Calculated properties

According to ωB97M-V/SMD//B3LYP-D4, Al-N bond breaking by H₂SO₄(aq) in AlN modeled as an Al(OH)₂(H₂O)-NHAl(OH)₂(H₂O) cluster (3 additional explicit water molecules, 1 M preassociated etchant, incoming ligand binds to the metal first) (remark: this method missed its lab check; the change with temperature is unreliable; the metal has fewer neighbors than in many solids, so may react far more easily than its film; the metal may hold too few waters; ωB97M-V's barriers on metals are below measured ones; forms with a further bridge, which can be much lower, were left out) has an overall free-energy barrier ΔG‡ (80 °C, largest climb from the reactants or any earlier minimum) of 76.2 kJ mol⁻¹, a log10(k_Eyring/s⁻¹) per bond at 80 °C with 1 mol/L pre-associated etchant of 1.6, an overall free-energy barrier ΔG‡ (160 °C, largest climb from the reactants or any earlier minimum) of 76.0 kJ mol⁻¹ and a log10(k_Eyring/s⁻¹) per bond at 160 °C with 1 mol/L pre-associated etchant of 3.8.
According to harmonic transition-state theory on r2SCAN+rVV10//rev-vdW-DF2, the reaction Al(CH3CH(CH2)CH3)I* → AlI* + CH3CH(CH2)CH3* on Al/Cu-terminated η2-CuAl(001) (axes b < c < a) (remark: the same calculation in rev-vdW-DF2 missed its lab check on barriers) has a log10 of the forward rate coefficient in s⁻¹ at 200 °C of 5.8, a log10 of the forward rate coefficient in s⁻¹ at 300 °C of 6.9, a log10 of the forward rate coefficient in s⁻¹ at 400 °C of 7.7 and a log10 of the reverse reaction rate per site in s⁻¹ at unit coverages and 300 °C of 6.3.
According to r2SCAN+rVV10, the band of the skeletal bend at Mo bonded to Cl, two O and Si (mixed with the motion of the slab's own bonds; one mode per cell) at the reacting site after the step Si-H* + MoO2Cl2 → Si-MoO2Cl* + HCl on H-terminated Si(111) (one H per surface Si atom) (1.2 nm² surface cell) (remark: not checked against measurements; the product may have lower forms; less sure, as it couples to atoms that were held) has an IR intensity per cell with the field normal to the surface of 0.4 km/mol.
At the G0W0@ωB97X-D3(BJ)//ωB97X-D3(BJ) level, gaseous GaH3(NHMe2) (name: (dimethylamine)trihydridogallium) (remark: not checked against measurements) shows a binding energy of occupied level 14, counted from the highest, with levels of like energy grouped of 29.7 eV.
At the GGA-PBEsol level, the band of the antisymmetric C-H stretch of CH3 bonded to O (the higher in wavenumber of 2 such; 3 modes per cell) at the reacting site after the step O-H* + O-Hf(OMe)3* → (O)2Hf(OMe)2* + MeOH (earlier: Hf(OMe)4 monomer binds at O-H and loses OMe as MeOH) on a-SiO₂ surface at a coverage of 4.1 OH/nm² (1.5 nm² surface cell) (remark: not checked against measurements; one small patch, and a learned potential made the glass; the product may have lower forms; rough, from few k-points) shows an in-plane IR intensity per cell (x + y) of 49 km/mol.
According to r2SCAN on HSE06 geometries, a Rh-for-Mg substitution (RhMg) in periclase (magnesium monoxide) (charge +2, spin 1/2, about D4h symmetry, nucleus: O with 1 Rh at 1.99 Å and 5 Mg at 2.15 to 2.29 Å, 1.99 Å from the atom with the most spin, mean of 4 alike) has a ¹⁷O quadrupole coupling constant of -5.11 MHz and a N↑ − N↓ in the atom's Voronoi cell of 0.074 electrons.
According to optB86b-vdW on r2SCAN geometries, Pt migration by the vacancy mechanism in NiSi2 (Fm-3m) (on Si's site, paired with a vacancy of Si, rich limits set by the pure elements or spontaneous vacancies, ignoring other compounds) (remark: the same calculation in r2SCAN missed its lab check; a lower, disordered structure isn't counted; may not be converged with the cell's size; an upper bound; diffusion in real samples may be far faster) has an E_a for diffusion, equilibrium c_v, Ni-rich of 2.01 eV and an E_a for diffusion, equilibrium c_v, Si-rich of 2.50 eV.
At the G0W0@ωB97X-D3(BJ)//ωB97X-D3(BJ) level, gaseous HfFCl (name: chlorofluorohafnium) (remark: not checked against measurements) shows a binding energy of occupied level 1, counted from the highest, with levels of like energy grouped of 7.8 eV, a binding energy of occupied level 2, counted from the highest, with levels of like energy grouped of 12.4 eV, a binding energy of occupied level 3, counted from the highest, with levels of like energy grouped of 13.2 eV, a binding energy of occupied level 4, counted from the highest, with levels of like energy grouped of 15.2 eV, a binding energy of occupied level 5, counted from the highest, with levels of like energy grouped of 15.9 eV and a binding energy of occupied level 6, counted from the highest, with levels of like energy grouped of 24.7 eV.
According to r²SCAN, S on the Cu site at the CSL interface between Al-terminated θ-CuAl₂(001) and O-terminated α-quartz SiO₂(0001) (substituting for Cu 1.5 Å from the interface plane, one solute atom per 1.08 nm², matched at 3:5 surface cells, rotated by 15°, SiO₂ strained by 3.5% and -0.4%) (remark: not checked against measurements; an idealized interface, with no sites tried inside the SiO2; the partner has distorted) has a segregation energy from its most stable form, off the lattice sites beside an empty Cu site, in bulk CuAl2 (negative if bound) of -0.76 eV.
According to r2SCAN+rVV10//rev-vdW-DF2, the reaction CHC* → CH* + C* on Sc/Si-terminated ScSi(010) (axes c < a < b) (remark: not checked against measurements) has an energy of reaction with all species adsorbed separately of 0.58 eV.
At the HSE06 + one-dimensional multiphonon theory level, an Ir-for-Si substitution (IrSi) in zinc-blende SiGe (ordered alloy, total magnetic moment 0 μB for q = +1 and 1 μB for q = 0) (remark: other routes probably dominate; such values missed their lab check badly, and real capture can be far faster) shows a direct multiphonon hole capture cross-section at 300 K, charge state 0 of 7.4e-20 cm², a direct multiphonon hole capture cross-section at 150 K, charge state 0 of 7.7e-23 cm², a direct multiphonon hole capture cross-section at 450 K, charge state 0 of 2.5e-18 cm², a hole capture coefficient C_p at 300 K by direct multiphonon capture, initial charge state 0 of 1.3e-12 cm³/s and an activation energy of the hole capture cross section near 300 K for charge state 0 of 0.24 eV.
According to r²SCAN, an extra He atom in amorphous Ta2N (in one cell, at the highest saddle of the easiest endless path, with nearby atoms Ta 1.82, Ta 2.05, Ta 2.19 Å away) (remark: a learned potential made the glass; no mode is imaginary here, as the unstable one also moves the host) has a lowest of the three He vibrational frequencies with host atoms fixed of 224 cm⁻¹, a He vibrational frequency (host atoms fixed, middle of three modes) of 610 cm⁻¹ and a highest of the three He vibrational frequencies with host atoms fixed of 900 cm⁻¹.
According to rev-vdW-DF2, gaseous Mg2(C8H17N2)4 (C8H17N2 has SMILES CC[N-]C(C)=NC(C)(C)C) (from the P21/c crystal, 4 f.u. per primitive cell, disorder replaced by an ordered model) has a permanent dipole moment of 0.07 D, an average magnesium–nitrogen bond length of 2.167 angstrom and an average bridged Mg–Mg distance of 3.065 angstrom.
According to transition-state theory on HSE06-D3(BJ)//r2SCAN+rVV10, the ligand transfer F* + SiHCl(CH3)2 → H* + SiFCl(CH3)2, which hands H to a top Zr atom (originally bonded to 5 F and 3 O) on fluorinated monoclinic ZrO2(-111), with 18.0 F per nm² (1.33 nm² cell) (remark: r2SCAN+rVV10 missed its lab check on barriers; the products lie above the transition state; the starting site has a lower form; the surface is metastable, as it has a lower form) has a lg(r/s⁻¹) per free surface site at 150 °C, starting from the gas at a pressure of 1 Torr of -5.6, a lg(r/s⁻¹) per free surface site at 250 °C, starting from the gas at a pressure of 1 Torr of -4.6, a lg(r/s⁻¹) per free surface site at 350 °C, starting from the gas at a pressure of 1 Torr of -3.9, a log10 of the rate constant (s⁻¹) from the adsorbed state at 150 °C of -1.7, a log10 of the rate constant (s⁻¹) from the adsorbed state at 250 °C of 0.8 and a log10 of the rate constant (s⁻¹) from the adsorbed state at 350 °C of 2.5.
At the r²SCAN level, a Mg–N defect pair (MgSi–NC) in 4H-carborundum (minimum-energy configuration at every charge state) (remark: not checked against measurements) shows a V_rel (q = -1, E_F = VBM) of 4.3 Å^3, a ΔV_rel (q = -1, E_F = E_C) of 4.0 Å^3, a dΔE_f/dε for (001) in-plane biaxial strain (positive in tension), q = -1, ε_F = 0 at the VBM of -104 meV/%, a rate of change of the formation energy with uniaxial-stress tensile strain along [100], q = -1, Fermi energy at the valence band edge, lowest value over orientations of -47 meV/% and a strain coefficient of the formation energy (tension positive) for uniaxial loading along [100] with free lateral relaxation, most positive over orientations, charge -1, Fermi level at E_V of -31 meV/%.
According to ωB97M-V/C-PCM//B3LYP-D4, Sc-N bond breaking by H₃PO₄(aq) in ScN modeled as a ScCl₂(H₂O)-NHSc(OH)₂(H₂O) cluster (microsolvated by 3 additional H2O, etchant at 1 M, associative route (new group binds the metal first), not the lowest identified) (remark: this method missed its lab check; the metal has fewer neighbors than in many solids, so may react far more easily than its film; the metal may hold too few waters; ωB97M-V's barriers on metals are below measured ones; forms with a further bridge, which can be much lower, were left out) has an overall free-energy barrier ΔG‡ (25 °C, largest climb from the reactants or any earlier minimum) of 79.4 kJ mol⁻¹.